DFT results

Crystal, Space group, Case, Functional, Remark, Result
Ga2Te3, Cc, Ga-site Ge, the study of a defect in HSE06 (with r²SCAN+rVV10's lattice and size correction), -, "HSE06 defect acceptor level above the VBM 0.66 eV; min(E_T − E_V, E_C − E_T) for the deepest defect level in HSE06 0.66 eV; Ge donor level below the conduction band minimum (HSE06) 0.71 eV"
Cu3Be2B3Te8, P-4, interstitial H, a hydrogen-like model (on r²SCAN+rVV10's band mass), a hydrogen-like estimate, "HSE06 defect acceptor level above the VBM 0.05 eV; min(E_T − E_V, E_C − E_T) for the deepest defect level in HSE06 0.05 eV"
Mo2SiS6, Cmm2, Ta on Mo's site, the study of a defect in HSE06 (with r²SCAN+rVV10's lattice and size correction), -, "HSE06 defect acceptor level above the VBM 0.45 eV; min(E_T − E_V, E_C − E_T) for the deepest defect level in HSE06 0.45 eV"
Mg2In2SeS4, P-3m1, F on S's site, the study of a defect in HSE06 (with r²SCAN+rVV10's lattice and size correction), -, "HSE06 defect acceptor level above the VBM 0.93 eV; min(E_T − E_V, E_C − E_T) for the deepest defect level in HSE06 0.47 eV; F donor level below the conduction band minimum (HSE06) 0.47 eV"
SrHg4TeS4, C2, S vacancy, the study of a defect in HSE06 (with r²SCAN+rVV10's lattice and size correction), -, HSE06 defect acceptor level above the VBM 1.18 eV; depth of the deepest anion vacancy level from the nearest band edge (HSE06) 0.29 eV
Li2Cu2HgZnSn2S8, P-4, S vacancy, the study of a defect in HSE06 (with r²SCAN's lattice and size correction), -, HSE06 defect acceptor level above the VBM 1.86 eV; depth of the deepest anion vacancy level from the nearest band edge (HSE06) 0.07 eV
Cu2SiTe3, Cc, interstitial H, a hydrogen-like model (on r²SCAN's band mass), a hydrogen-like estimate, "HSE06 defect acceptor level above the VBM 0.03 eV; min(E_T − E_V, E_C − E_T) for the deepest defect level in HSE06 0.03 eV"
ZnAlPS, P3m1, Zn-site Cu, the study of a defect in HSE06 (with r²SCAN's lattice and size correction), -, "HSE06 defect acceptor level above the VBM 0.60 eV; min(E_T − E_V, E_C − E_T) for the deepest defect level in HSE06 0.60 eV"
SrPb2NdGaTi3O12, P1, Ti-site Al, the study of a defect in HSE06 (on r²SCAN's structures), 4f levels left out, "HSE06 defect acceptor level above the VBM 0.02 eV; min(E_T − E_V, E_C − E_T) for the deepest defect level in HSE06 0.02 eV"
ZnBe2S3, Fdd2, S-site F, the study of a defect in HSE06 (with r²SCAN's lattice and size correction), -, "HSE06 defect acceptor level above the VBM 2.77 eV; min(E_T − E_V, E_C − E_T) for the deepest defect level in HSE06 1.32 eV; F donor level below the conduction band minimum (HSE06) 1.32 eV"
Pb4TiO6, Cc, interstitial H, the study of a defect in HSE06 (with r²SCAN's lattice and size correction), -, "HSE06 defect acceptor level above the VBM 2.54 eV; min(E_T − E_V, E_C − E_T) for the deepest defect level in HSE06 0.80 eV; HSE06 donor ionisation energy of interstitial hydrogen (level below E_C) 0.80 eV; HSE06 formation energy of H_i⁺ at the VBM (H2 gas reference) -1.47 eV"
sulvanite-type Cu3TaSe4, -, Se-site As, the study of a defect in HSE06 (with r²SCAN's lattice and size correction), -, "HSE06 defect acceptor level above the VBM 0.68 eV; min(E_T − E_V, E_C − E_T) for the deepest defect level in HSE06 0.68 eV"